First-principles data

Crystal, Space group, Functional, Remark, Heat of formation [eV atom⁻¹]
Mo₂Pd₁₀CuAg₃, Amm2, HSE06 hybrid DFT, doubtful: it includes the strain energy of another functional's geometry, -0.08
Nb₂CrRu, P4/mmm, WC, doubtful: it includes the strain energy of another functional's geometry, -0.16
half-Heusler TaIrGe, -, r2SCAN meta-GGA, -, -0.70
Sc₄RhPd₂Ag, R3̄m, DFT (PBEsol), -, -0.77
Hf₇ZrSi₈, Cm, DFT (PBEsol), -, -0.92
TaRh, P4/nmm, HSE06 hybrid DFT, doubtful: it includes the strain energy of another functional's geometry, -0.57
Ti₃NbAl₁₂, Im3̄m, SCAN, doubtful: it includes the strain energy of another functional's geometry, -0.38
Hf4Cu4Sn2Si2As3P, Fmm2, HSE06 hybrid DFT, doubtful: it includes the strain energy of another functional's geometry, -0.53